bare Ir(111) surface, surface Ir atom (bonded to 9 Ir, and to C of the adsorbate; 0.1 Å above the adsorbate-free surface's top heavy atom; one of 2 alike) beside the adsorbed product of the step Et* → CH2=CH2* + H* (earlier: Et is adsorbed alone), θ = 0.98 nm⁻² by r²SCAN+rVV10 (remark: the product may have lower forms) -> length of the shortest iridium–iridium bond 2.69 angstrom, longest Ir-Ir bond distance 2.76 angstrom, distance from surface Ir to the bonded C atom of the adsorbate 2.14 angstrom